At the r²SCAN ΔSCF on r²SCAN+rVV10 geometries level, a surface Co atom (bonded to 9 Co, and to C of the adsorbate; 0.1 Å above the adsorbate-free surface's top heavy atom; one of 3 alike) beside reacted GaEt3 (split into C4H10Ga (on Co) and C2H5 (on Co)) on clean Co(0001) (surface concentration Γ = 1.19 nm⁻²) (remark: its lab check passed, but had no case like this; its calibration, in a metal, may not carry over; other products may be lower; about the mean of a spin-split line) shows a core-level Co 2p3/2 binding energy (from the Fermi level, calibrated to one measured line) of 778.36 eV. According to r²SCAN ΔSCF on r²SCAN+rVV10 geometries, a surface Co atom (bonded to 7 Si, and to C of the adsorbate; 0.3 Å below the adsorbate-free surface's top heavy atom) beside reacted Co(CO)3(NO) (split into C2CoNO3 (on Co and Si) and CO (on Co)) on Si-terminated bare CoSi2(111) surface (outermost trilayer Si-Co-Si) (surface concentration Γ = 0.91 nm⁻²) (remark: its lab check passed, but had no case like this; its calibration, in a metal, may not carry over; other products may be lower) has a core-level Co 2p3/2 binding energy (from the Fermi level, calibrated to one measured line) of 779.08 eV.